CdZn5Te3Se3 (Cm)
functional: DFT (LDA)
ΔE<sub>f</sub>: -0.49 eV atom⁻¹

GeSi<sub>2</sub> (C2/m)
functional: PET-OMat-S (machine-learned potential)
ΔE<sub>f</sub>: 0.02 eV atom⁻¹

gamma-trigermanium tetranitride (Fd-3m)
functional: DFT-r2SCAN
remark: doubtful: it includes the strain energy of another functional's geometry
ΔE<sub>f</sub>: -0.06 eV atom⁻¹
lab value: Ge3N4 (phase not stated): formation enthalpy = -61.9 kJ/mol (298 K)

CoIrSi<sub>2</sub> (Pmc2<sub>1</sub>)
functional: SevenNet-l3i5 (machine-learned potential)
ΔE<sub>f</sub>: -0.61 eV atom⁻¹

GaIn<sub>3</sub>Se<sub>4</sub> (I-42m)
functional: PET-OMat-S (machine-learned potential)
ΔE<sub>f</sub>: -0.48 eV atom⁻¹

Zr2S2SeTe (Pm), sheet, 1 layer
functional: DFT (LDA)
remark: doubtful: it includes the strain energy of another functional's geometry
ΔE<sub>f</sub>: -1.34 eV atom⁻¹

Cs<sub>2</sub>I<sub>6</sub>PbSn (Pmn2<sub>1</sub>)
functional: PET-OMat-S (machine-learned potential)
ΔE<sub>f</sub>: -1.13 eV atom⁻¹

WMo3Te3S2Se3 (Pm)
functional: LAK
remark: doubtful: it includes the strain energy of another functional's geometry
ΔE<sub>f</sub>: -0.49 eV atom⁻¹

CoIrNiSi<sub>6</sub> (P3m1)
functional: DFT-PBEsol
ΔE<sub>f</sub>: -0.52 eV atom⁻¹

Ba<sub>2</sub>BiO<sub>6</sub>Ta (C2/m)
functional: DFT-PBEsol
ΔE<sub>f</sub>: -2.61 eV atom⁻¹

Cu<sub>2</sub>Ga<sub>2</sub>S<sub>3</sub>Se (C2)
functional: PW91
remark: doubtful: it includes the strain energy of another functional's geometry
ΔE<sub>f</sub>: -0.56 eV atom⁻¹

NiO<sub>6</sub>PbSrW (F-43m)
functional: DFT-r2SCAN
ΔE<sub>f</sub>: -2.19 eV atom⁻¹

Cd<sub>4</sub>S<sub>2</sub>SeTe (Pmm2)
functional: PET-OMat-S (machine-learned potential)
ΔE<sub>f</sub>: -0.57 eV atom⁻¹

GeSb2Se2Te2 (R3m)
functional: DFT (LDA)
remark: doubtful: it includes the strain energy of another functional's geometry
ΔE<sub>f</sub>: -0.14 eV atom⁻¹

As<sub>2</sub>Ge<sub>3</sub>P<sub>4</sub>Si<sub>3</sub> (Cm)
functional: SevenNet-0+D3(BJ) (machine-learned potential)
ΔE<sub>f</sub>: -0.07 eV atom⁻¹

RuCuAl2 (P4/mmm)
functional: DFT-PBEsol
ΔE<sub>f</sub>: -0.51 eV atom⁻¹

Cu<sub>3</sub>Sn (P6<sub>3</sub>/mmc)
functional: PET-OMat-S (machine-learned potential)
ΔE<sub>f</sub>: -0.01 eV atom⁻¹
lab value: Cu3Sn (phase not stated): formation enthalpy = -8 kcal/mol, or -0.087 eV/atom (298 K)

GaInSe<sub>3</sub> (R3c)
functional: PET-OMat-S (machine-learned potential)
ΔE<sub>f</sub>: -0.41 eV atom⁻¹

GeNi<sub>4</sub>Si<sub>3</sub> (R3)
functional: PET-OMat-S (machine-learned potential)
ΔE<sub>f</sub>: -0.32 eV atom⁻¹

LaNi<sub>2</sub>P<sub>2</sub> (I4/mmm)
functional: DFT-PBE
ΔE<sub>f</sub>: -0.99 eV atom⁻¹

C<sub>7</sub>GeSi<sub>7</sub>Sn (R3m)
functional: MACE-MPA-0 (machine-learned potential)
ΔE<sub>f</sub>: 0.18 eV atom⁻¹

Al<sub>2</sub>N<sub>3</sub>Ru (Pmmn)
functional: DFT-PBE
remark: doubtful: it includes the strain energy of another functional's geometry
ΔE<sub>f</sub>: -0.53 eV atom⁻¹

NbS<sub>4</sub>W (Cm), two-dimensional structure, 1 ML
functional: DFT-PBE
remark: doubtful: it includes the strain energy of another functional's geometry
ΔE<sub>f</sub>: -0.96 eV atom⁻¹

AlIn<sub>2</sub>N<sub>5</sub>Sc<sub>2</sub> (Imm2)
functional: SevenNet-l3i5 (machine-learned potential)
ΔE<sub>f</sub>: -0.82 eV atom⁻¹